Computed values

Calculations on the gas-phase ion-pair formation e⁻ + SbMe2(SMe) → SbMe2⁺ + SMe⁻ + e⁻ with ωB97M-V//ωB97X-D3(BJ) (remark: not checked against measurements) yield a thermochemical threshold energy at 0 K of 8.19 eV.

With r²SCAN-D4//ωB97X-D3(BJ), we obtain for the gas-phase dissociative ionization e⁻ + B(OEt)2 → B(OEt) + OEt⁺ (rearranged) + 2 e⁻ (remark: not checked against measurements) a thermochemical threshold energy at 0 K of 10.17 eV.

Calculations on the gas-phase dissociative electron attachment e⁻ + Nb(NtBu)(NEt2) → Nb(NtBu)⁻ + NEt2 with ωB97M-V//ωB97X-D3(BJ) (remark: not checked against measurements; a ground state's spin is unsure) yield a thermochemical threshold energy at 0 K of 2.38 eV.

With PBE0-D3(BJ)//ωB97X-D3(BJ), we obtain for the gas-phase dissociative ionization e⁻ + HCOF → HCO⁺ + F + 2 e⁻ (remark: not checked against measurements) a thermochemical threshold energy at 0 K of 13.51 eV.

With ωB97M-V//ωB97X-D3(BJ), we obtain for the gas-phase ion-pair formation e⁻ + MoCl(NCMe)2 → Mo(NCMe)2⁺ + Cl⁻ + e⁻ (NCMe: acetonitrile) (remark: not checked against measurements) a thermochemical threshold energy at 0 K of 4.75 eV.

Calculations on the gas-phase DEA reaction TiH₃Cl + e⁻ → TiH₃⁻ + Cl with PBE0-D3(BJ)//ωB97X-D3(BJ) (remark: not checked against measurements) yield a thermochemical threshold energy at 0 K of 3.21 eV.

Calculations on the gas-phase ion-pair formation e⁻ + InCl2(OH2) → InCl(OH2)⁺ + Cl⁻ + e⁻ with B2GP-PLYP-D3(BJ)//ωB97X-D3(BJ) (remark: not checked against measurements) yield a thermochemical threshold energy at 0 K of 7.10 eV.

Calculations on the gas-phase dissociative ionization e⁻ + IrCp(CO)2 → Ir(CO)2 + Cp⁺ + 2 e⁻ with r²SCAN-D4//ωB97X-D3(BJ) (remark: not checked against measurements) yield a thermochemical threshold energy at 0 K of 12.27 eV.

With B2GP-PLYP-D3(BJ)//ωB97X-D3(BJ), we obtain for the gas-phase dissociative electron attachment e⁻ + SnH(CF3) → Sn(CF3)⁻ + H (remark: not checked against measurements) a thermochemical threshold energy at 0 K of 0.86 eV.

Calculations on the Sr⁺ + S⁻ ion-pair channel in gas-phase electron–SrS collisions with r²SCAN-D4//ωB97X-D3(BJ) (remark: not checked against measurements) yield a thermochemical threshold energy at 0 K of 7.31 eV.

With CCSD(T)//ωB97X-D3(BJ), we obtain for the gas-phase dissociative ionization e⁻ + B(OMe)3 → B(OMe)2 + OCH3⁺ (rearranged) + 2 e⁻ (remark: not checked against measurements) a thermochemical threshold energy at 0 K of 12.97 eV.

With r²SCAN-D4//ωB97X-D3(BJ), we obtain for the gas-phase dissociative ionization e⁻ + In(NMe2)3 → In(NMe2)2⁺ + NMe2 + 2 e⁻ (remark: not checked against measurements; a ground state's spin is unsure) a thermochemical threshold energy at 0 K of 8.44 eV.

With PBE0-D3(BJ)//ωB97X-D3(BJ), we obtain for the gas-phase electron-impact dissociative ionization e + Co(CO)(NO)(PH₃) → Co(NO)(PH₃)⁺ + CO + 2e (remark: not checked against measurements; a ground state's spin is unsure) a thermochemical threshold energy at 0 K of 8.04 eV.

With r²SCAN-D4//ωB97X-D3(BJ), we obtain for the gas-phase dissociative electron attachment e⁻ + PtMe3(OH) → PtMe3 + OH⁻ (remark: not checked against measurements) a thermochemical threshold energy at 0 K of 1.46 eV.

With ωB97M-V//ωB97X-D3(BJ), we obtain for dissociative electron ionisation of isolated C₂F₃Br to CFBrCF⁺ + F + 2e⁻ (cation rearranged) (parent molecule: bromotrifluoroethylene) (remark: a ground state's spin is unsure) a thermochemical threshold energy at 0 K of 14.88 eV.

With r²SCAN-D4//ωB97X-D3(BJ), we obtain for dissociative electron attachment to gas-phase Pt(C₂H₄)(CO)₂ producing Pt(C₂H₄)(CO)⁻ and CO (remark: not checked against measurements) a thermochemical threshold energy at 0 K of 0.72 eV.

Calculations on the gas-phase DEA reaction LaOBr + e⁻ → LaO⁻ + Br with ωB97M-V//ωB97X-D3(BJ) (remark: not checked against measurements) yield a thermochemical threshold energy at 0 K of 3.35 eV.

Calculations on the gas-phase ion-pair formation e⁻ + GeMe2F → GeMe2⁺ + F⁻ + e⁻ with r²SCAN-D4//ωB97X-D3(BJ) (remark: not checked against measurements) yield a thermochemical threshold energy at 0 K of 8.99 eV.

With B2GP-PLYP-D3(BJ)//ωB97X-D3(BJ), we obtain for the BBr⁺ + F + 2e⁻ channel in electron ionization of gaseous BFBr (remark: not checked against measurements) a thermochemical threshold energy at 0 K of 15.05 eV.

With PBE0-D3(BJ)//ωB97X-D3(BJ), we obtain for the ionizing collision of an electron with a free RuH₂(PF₃)₃ molecule producing RuH(PF₃)₃ + H⁺ + 2e (remark: not checked against measurements) a thermochemical threshold energy at 0 K of 16.64 eV.

Calculations on electron-impact dissociative attachment of CuHF gas forming CuF and H⁻ with r²SCAN-D4//ωB97X-D3(BJ) (remark: not checked against measurements) yield a thermochemical threshold energy at 0 K of 1.45 eV.

Calculations on the gas-phase dissociative ionization e⁻ + RhCp(CO)(PMe3) → Rh(CO)(PMe3) + Cp⁺ + 2 e⁻ with ωB97M-V//ωB97X-D3(BJ) (remark: not checked against measurements) yield a thermochemical threshold energy at 0 K of 11.92 eV.

With r²SCAN-D4//ωB97X-D3(BJ), we obtain for the gas-phase dissociative ionization e⁻ + AlF3(NCMe) → AlF3⁺ + MeCN + 2 e⁻ (NCMe: acetonitrile) (remark: not checked against measurements) a thermochemical threshold energy at 0 K of 15.16 eV.

With PBE0-D3(BJ)//ωB97X-D3(BJ), we obtain for the gas-phase dissociative ionization e⁻ + AuCl(PF3) → AuCl + PF3⁺ + 2 e⁻ (remark: not checked against measurements) a thermochemical threshold energy at 0 K of 13.58 eV.